Within r2SCAN meta-GGA, a hydrogen interstitial defect adjacent to zinc on the aluminum site (H_i–Zn_Al) in α-Al2O3 (total magnetization (μB): 2 for q = +2, 1 for q = +1) (remark: it has rearranged away from the named sites; one vibration describes it poorly; one charge would lose its carrier to a band; such values missed their lab check) is found to have a ħΩ (charge +2, +2/+1 configuration coordinate) of 17 meV, a Huang-Rhys parameter for charge state +1, from the relaxed geometry of charge state +2 of 31, a ħΩ (charge +1, +2/+1 configuration coordinate) of 26 meV and an emission bandwidth at 0 K for electron capture by a center of charge +2 of 0.50 eV.
Within r2SCAN meta-GGA, Li on Ga's site next to O on N's site in wurtzite GaN (P63mc) (net spin 2 μB at charge +1 and 1 μB at charge 0) (remark: one charge would lose its carrier to a band; such values missed their lab check) is found to have a ħΩ (charge +1, +1/0 configuration coordinate) of 23 meV, a structural relaxation energy of the q = 0 state from the atomic positions of the q = +1 state of 0.26 eV, a Huang-Rhys parameter for charge state 0, from the relaxed geometry of charge state +1 of 4.9 and a ħΩ (charge 0, +1/0 configuration coordinate) of 36 meV.
Within r2SCAN meta-GGA, Al on Ga's site next to interstitial F in InGaZnO4 (P2/m) (with its cations ordered, net spin 2 μB at charge +1 and 1 μB at charge 0) (remark: the same atoms are lower as another defect; one charge would lose its carrier to a band; such values missed their lab check) is found to have a ħΩ (charge +1, +1/0 configuration coordinate) of 18 meV, a structural relaxation energy of the q = 0 state from the atomic positions of the q = +1 state of 0.49 eV, a Huang-Rhys parameter for charge state 0, from the relaxed geometry of charge state +1 of 12 and a ħΩ (charge 0, +1/0 configuration coordinate) of 26 meV.